DFT results

cubic AgMo3 (Pm-3m, #221)
functional: EAM (force field)
modulus of rigidity (Hill average): 47.52 GPa
Young's modulus (Voigt–Reuss–Hill average): 129.2 GPa
elastic stiffness c11: 190.1 GPa
elastic stiffness c12: 135.3 GPa
elastic stiffness c44: 68.73 GPa
Poisson's ratio (Voigt–Reuss–Hill average): 0.360